Crystal	Symmetry	System	Method	Remark	Result
the gas-phase reaction Al(MeCp)(CH3)2 → AlH(CH3)2 + cyclo[C(CH2)CHCHCHCH]	-	-	r2SCAN-D4//PBE0-D3(BJ)	the same calculation in ωB97M-V missed its lab check on main-group barriers; the saddle lies below the separated products; a bond opens before this saddle, over an unknown barrier	activation enthalpy at 298 K (one step) 167.1 kJ/mol
rock-salt MgO	-	complex formed by a F-for-O substitution and a F-for-O substitution, in its lowest form at each charge	r²SCAN	not checked against measurements	relaxation volume in charge state 0 15.9 Å³; min. slope of formation energy vs. (001) biaxial tensile strain across orientational variants of the defect, charge 0 -285 meV/%; (dE_f/dε_∥)_max over orientations, (001) biaxial strain, tension positive, q = 0 -201 meV/%; lowest slope of formation energy vs. tensile strain among defect orientations, uniaxial stress along [110], charge 0 -173 meV/%; strain derivative of the defect formation energy for uniaxial stress along [110] (tensile strain positive), charge state 0, maximum over defect orientations -96 meV/%
α-Al2O3	-	oxygen vacancies, neutral, 1e20 defects/cm³	r2SCAN + T-matrix and Boltzmann transport	this method missed its lab check; a lower structure may have been missed; this charge state may not be the stable one	mean phonon-defect scattering rate τ⁻¹ at a frequency of 2 THz 0.25 ns⁻¹; mean phonon-defect scattering rate τ⁻¹ at a frequency of 3 THz 1.3 ns⁻¹; mean phonon-defect scattering rate τ⁻¹ at a frequency of 4 THz 4.7 ns⁻¹; mean phonon-defect scattering rate τ⁻¹ at a frequency of 6 THz 90 ns⁻¹; mean phonon-defect scattering rate τ⁻¹ at a frequency of 8 THz 80 ns⁻¹; mean phonon-defect scattering rate τ⁻¹ at a frequency of 12 THz 69 ns⁻¹
diamond cubic Si	-	complex formed by a substitutional C atom and C at an interstitial site, in its lowest form at each charge	HSE06	the spin is unsure	relaxation volume in charge state 0 -6.8 Å³; min. slope of formation energy vs. (001) biaxial tensile strain across orientational variants of the defect, charge 0 -34 meV/%; (dE_f/dε_∥)_max over orientations, (001) biaxial strain, tension positive, q = 0 225 meV/%; lowest slope of formation energy vs. tensile strain among defect orientations, uniaxial stress along [110], charge 0 -16 meV/%; strain derivative of the defect formation energy for uniaxial stress along [110] (tensile strain positive), charge state 0, maximum over defect orientations 105 meV/%
monoclinic As2Se3	#14	Ge-for-Se substitution, on the 4e site with 2 As neighbours at a mean 2.43 Å	HSE06	a charge may not be stable	E_ZPL (hole capture, initial charge -1) 1.28 eV; relaxation energy E_rel (hole capture, initial charge -1) 0.81 eV; mean phonon energy Eph for capture of a hole by the -1 charge state 8 meV; lower bound on the HR factor for hole capture at charge -1 101.6; classical activation barrier to radiationless hole capture at a centre of charge -1 0.07 eV
dissociative electron attachment to gas-phase SiOF(OH) yielding SiO(OH)⁻ + F	-	-	r2SCAN-D4//ωB97X-D3(BJ)	not checked against measurements	0 K thermochemical threshold energy 3.84 eV
Mo	Im-3m	in shear on (112) along [-1-11], other stresses relaxed	PBEsol	-	shear force per unit deformed area at 1.4% shear strain 1.98 GPa; shear force per unit deformed area at 3.5% shear strain 4.86 GPa; shear force per unit deformed area at 7% shear strain 9.18 GPa; shear force per unit deformed area at 10.5% shear strain 13.0 GPa; shear force per unit deformed area at 14% shear strain 15.4 GPa; shear force per unit deformed area at 17.5% shear strain 16.3 GPa
AlN	P63mc	ordered alloy with Y on 1 of 6 Al sites, wurtzite structure, neutral Al5YN6 cell of symmetry P31m, in shear on (10-10) along [-12-10], other stresses relaxed	r²SCAN	-	strain normal to the shear plane at 1.4% shear strain 0.0 %; strain normal to the shear plane at 3.5% shear strain 0.1 %; strain normal to the shear plane at 7% shear strain 0.4 %; strain normal to the shear plane at 10.5% shear strain 0.9 %; strain normal to the shear plane at 14% shear strain 1.5 %; strain normal to the shear plane at 17.5% shear strain 2.2 %
the gas-phase dissociation Li(O2CH)⁻ → Li + O2CH⁻	-	-	ωB97M-V//ωB97X-D3(BJ)	not checked against measurements; more diffuse functions might bind the anion more	fragmentation energy at 0 K 1.93 eV
rearranged form of bare β-Si3N4(0001)	-	recoil ejection of N from the surface, kick 50° from the outward normal at a random open azimuth to the N atom, which has 2 N-Si bonds to the surface and is outermost, 1.50 nm² cell at 0 K, one trajectory after a recoil of 10.76 eV	r2SCAN molecular dynamics	-	restoring force on N at 6.85 fs 3.26 eV/Å; restoring force on N at 15.08 fs 4.00 eV/Å; restoring force on N at 28.74 fs 1.33 eV/Å; restoring force on N at 53.35 fs 0.13 eV/Å
SiH3(NMe2) adsorbed on α-cristobalite SiO2(101) with 4.9 F per nm²	-	coverage 0.61 per nm², intact	r2SCAN+rVV10	-	shortest nonbonded Si···F distance between adsorbate Si and surface F 3.35 angstrom
hexagonal La2B3Br	#187	r2SCAN structure	r²SCAN	-	Fermi velocity averaged over the Fermi surface 2.47 ×10⁵ m/s
(2×1) phase of H-covered Si(001)	-	reaction GaCl3(g) + H* → GaCl2* + HCl(g) (exchange with a surface group; the two bonds swap partners) at a surface Ge atom next to Ge, 2.36 nm² cell	transition-state theory on ωB97M-V//r2SCAN+rVV10	not checked against measurements	common logarithm of the rate constant in s⁻¹ for the adsorbed reactant to cross the barrier at 800 °C 7.1; common logarithm of the rate constant in s⁻¹ for the adsorbed reactant to cross the barrier at 1000 °C 8.1
(100) face of β-ZrF4	-	reaction Zr* + 4 F* + 2 NH3(g) → Zr vacancy + ZrF4(NH3)2(g) at a top Zr atom (originally bonded to 6 F), 1.54 nm² cell	ωB97M-V//r2SCAN+rVV10	not checked against measurements	overall reaction energy per atom removed 1.59 eV
tetragonal Ag2SrSi2	#139	(110) top surface, current in that plane and perpendicular to [1-11], single crystal with fully diffuse surfaces	r2SCAN + a Boltzmann size-effect model	not checked against measurements; its bulk resistivity comes from a calculation that missed its lab check	295 K resistivity of a square nanowire, 5 nm × 5 nm cross-section 45.0 uOhm cm; 295 K resistivity of a square nanowire, 10 nm × 10 nm cross-section 27.5 uOhm cm; 295 K resistivity of a square nanowire, 20 nm × 20 nm cross-section 18.7 uOhm cm
Si-N bond breaking by acid hydrolysis (H3O⁺ in water, Si3N4 cluster model Si(NH2)(OH)2-N(SiH3)2)	-	3 further explicit waters, etchant at 1 mol/L, associative path	PBE0-D3(BJ)/SMD//B3LYP-D4	this method missed its lab check; ωB97M-V's Si-N barriers are far below those from measured etch rates	overall free-energy barrier ΔG‡ (25 °C, largest climb from the reactants or any earlier minimum) 37.6 kJ/mol; per-bond log10 TST rate (rate in s⁻¹) for 1 M etchant at T = 25 °C 6.2
a-InZnO (In:Zn = 1:5)	-	Zn atom (bonded to 5 O; to 4 O without the defect; 3.92 Å from the defect) at interstitial H (charge -1; as H on metal; nearest metals Zn at 1.6 Å, Zn at 1.9 Å, Zn at 2.4 Å, Zn at 2.4 Å and Zn at 2.9 Å)	LAK on r2SCAN geometries	such values missed their lab check; a learned potential made the glass; usually not the lowest form at this charge	C_Q(⁶⁷Zn) -18.7 MHz
non-crystalline TiO2 with 4.1 surface OH groups per square nanometer	-	reaction O-H* + Ru(EtCp)2 → O-Ru(EtCp)* + EtCpH (Ru(EtCp)2 = bis(ethylcyclopentadienyl)ruthenium), 1.46 nm² cell, gas at 10 Pa	transition-state theory on optB88-vdW//r2SCAN+rVV10	not checked against measurements; one patch of a glass that a learned potential made	Ea for desorption of the gaseous product (Arrhenius, 250 °C) 1.43 eV; log10 of the first-order rate constant for desorption of the gaseous product in s⁻¹ at 250 °C 4.4
one Pt atom on free-standing monolayer 1T-PtSe2 with one Pt vacancy	-	where it lands from below	r2SCAN+rVV10	this method missed its lab check	signed height from the midplane of the layer, positive above -1.43 angstrom
wurtzite Al0.67Sc0.33N(0001) capacitor with short-circuited Al(111) electrodes	-	8 cation planes thick, ordered alloy with zigzag chains of the rarer cation, fcc Al strained to fit the film, abrupt single-domain model, with 1/3 N added for each outermost cation at its top interface, polarized away from the top interface	RPBE on r2SCAN+rVV10 geometries	not checked against measurements; an electrode reconstructed	E⊥ in the film (normal to the film plane, negative if opposing P) 1.5 MV/cm
SiFCH3(ads) → CH3(ads) + SiF(ads) on Ir(111)	-	-	RPBE//rev-vdW-DF2	-	activation barrier relative to the adsorbed reactant 0.57 eV
amorphous 1:4:1 indium-gallium-zinc oxide	-	nearest metal to an H on metal at an O vacancy holding one H (charge +1)	r2SCAN ΔSCF	not checked against measurements; a learned potential made the glass; without the cell's charged background, about 0.2 eV higher per unit of positive charge	mean Ga 2p core-level binding-energy shift over 5 Ga sites (relative to the Ga mean in the defect-free film) 0.07 eV; Ga 2p CLS (min. of 5 Ga sites, site BE minus average Ga BE in the defect-free film) -0.32 eV; Ga 2p core-level shift (CLS) from the mean Ga 2p BE of the defect-free film, maximum across the 5 sites that are Ga 0.66 eV
MoH adsorbed on Si-terminated hexagonal MoSi2(10-11)	-	-	r2SCAN+rVV10//rev-vdW-DF2	the same calculation in rev-vdW-DF2 missed its lab check	formation energy using bulk molybdenum and the gas-phase H2 molecule as references 0.70 eV
rutile TiO2 supercell (8 formula units) with 1 Al substituting for Ti and 1 F for O	-	lowest arrangement found, (101) film clamped to the lattice of SnO2, space group P1, the ideal rutile cell's axes	PBEsol	not checked against measurements; for one orientation of the dopants; undoped rutile TiO2 comes out much too soft; includes local shifts around the defects	avg. Ti polar shift ∥ a 0.115 angstrom; average polar displacement of Ti along b 0.005 angstrom; average polar displacement of Ti along c 0.100 angstrom
gaseous MnMe2	-	name: dimethylmanganese	r2SCAN-D4//ωB97X-D3(BJ)	not checked against measurements	adiabatic ionization energy 7.30 eV; vertical electron affinity (VEA) 0.50 eV; electron affinity E(optimized neutral) − E(optimized anion) 0.56 eV; vertical detachment energy (VDE) of the anion 0.51 eV
the gas-phase reaction Ru(EtCp)2 + Si(OH)(NH2)3 → Ru(OSi(NH2)3)(EtCp) + EtCpH	-	second reactant: a molecular model of a silanol on nitride; surface modeled: silicon nitride; EtCpH: 1-ethylcyclopentadiene	r2SCAN-D4//ωB97X-D3(BJ)	not checked against measurements; the new group bends back onto the metal, which a surface may not allow	reaction enthalpy ΔHr (298 K) 188.6 kJ/mol
the gas-phase dissociative ionization e⁻ + Nb(O)H2 → NbH2 + O⁺ + 2 e⁻	-	-	r2SCAN-D4//ωB97X-D3(BJ)	not checked against measurements	0 K thermochemical threshold energy 21.52 eV
the aqueous cleavage of the B-F bond of [B(OH)F2-F]⁻ by water	-	3 further explicit waters, in pure water, dissociative path	ωB97M-V/SMD//B3LYP-D4	this method missed its lab check; no saddle was found, so a constrained structure stands in for it	electronic energy of the first transition state relative to the separated reactants (B-F breaks) 57.2 kJ/mol; electronic energy of the second transition state relative to the separated reactants (B-O forms and H transfer) 46.6 kJ/mol
amorphous 1:1:2 indium-gallium-zinc oxide	-	Ga atom (bonded to 5 O; to 4 O without the defect; 2.71 Å from the defect) at interstitial H (charge -1; as a hydroxyl; nearest metals Zn at 2.5 Å, Zn at 2.5 Å, Zn at 2.6 Å, Ga at 2.7 Å and In at 2.8 Å)	r²SCAN	not checked against measurements; a learned potential made the glass; metals trap two of the electrons, and in HSE06 such forms are almost never as stable as charge +1; includes a lasting rearrangement of the glass; without the cell's charged background, about 0.2 eV higher per unit of positive charge; with the core hole its sign may differ	Ga 1s binding energy shift in the initial-state approximation, relative to the Ga mean in the pristine film -0.12 eV; Ga 1s BE shift (initial state only, same atom, defective minus pristine) -0.09 eV
amorphous SiO2 with one OH group to six Si, containing one interstitial Zn atom	-	charge 0, mean over cells' lowest sites	r²SCAN	not checked against measurements; the glass is a bond-switching model	insertion energy relative to bulk Zn 0.54 eV; solution energy relative to an isolated Zn atom -0.94 eV
interstitial O in amorphous In-Ga-Zn oxide (In:Ga:Zn = 1:2:1)	-	at a site where it rests at charge 0 as a peroxide ion, with O bonded to Zn at 2.03 Å, In at 2.17 Å, and O bonded to In at 2.18 Å, In at 2.25 Å, In at 2.52 Å, Fermi level at the conduction band minimum, against ½O2	r²SCAN	a learned potential made the glass; not checked against measurements, and a related check on crystals missed; one site in one model	formation energy at charge 0 0.56 eV; formation energy at charge -2 -1.88 eV
gas-phase dissociative electron attachment e⁻ + TiMeF3 → TiMeF2 + F⁻	-	-	r2SCAN-D4//ωB97X-D3(BJ)	not checked against measurements	0 K thermochemical threshold energy 3.00 eV